Computed values

Calculations on orthorhombic Pb2CdS3 [Cmcm] with r2SCAN yield a CBM effective mass of 0.50 mₑ. Calculations on In2Te [R-3m] with r2SCAN yield a minimum optical phonon frequency ω_min at the Γ point (imaginary modes negative) of 44.73 cm-1. With r2SCAN+D3(BJ), we obtain for orthorhombic BiN2F5 [Immm] a crystal density of 3.907 g/cm^3, a ⟨dNN⟩ of 1.767 angstrom, a lattice constant a of 4.278 angstrom, a lattice parameter b of 7.409 angstrom, a lattice constant c of 8.903 angstrom and a mean bond length between the Bi site and its 6 nearest neighbours of 2.022 angstrom. With r2SCAN+SOC, we obtain for triclinic CdAlGaSe3Te [P1] (+1.5% biaxial strain parallel to (100)) a mean atomic volume of 28.4 Å³ per atom. With AM05, we obtain for tetragonal Ba2SeH2 [I4/mmm] an ε(0) of 14.0. With HSE06, we obtain for trigonal RbNaTeCl6 [P312] (-3.6% axial strain along [1-100] at fixed cross-section) a calculated electronic band gap of 3.91 eV. Calculations on tetragonal RuCu2Al3 [P4/mmm] with LDA yield an average DOS within approximately ±0.2 eV of the Fermi level of 0.201 states/eV per atom. Calculations on In5Ga2P3Sb4 [R3m] with r2SCAN (remark: without LO-TO splitting) yield a highest optical phonon frequency at Γ of 318 cm-1. With PBEsol, we obtain for hexagonal Hf6NiAl2 [P-62m] (remark: without LO-TO splitting) a highest optical phonon frequency at Γ of 321 cm-1. Calculations on monoclinic CaAsH [P21/m] with rSCAN yield a harmonic average of the effective mass of holes over crystal directions of 0.279 mₑ. With r2SCAN, we obtain for hexagonal NbRu3 [P63/mmc] a crystal density of 11.32 g/cm^3, a ⟨dNN⟩ of 2.701 angstrom, a lattice constant a of 5.551 angstrom, a lattice constant c of 4.353 angstrom and a mean bond length between the Nb site and its 12 nearest neighbours of 2.741 angstrom. With HISS, we obtain for monoclinic Li2MgSnS4 [P2/m] a calculated minimum direct band gap of 2.328 eV and a harmonic average of the effective mass of holes over crystal directions of 0.719 mₑ.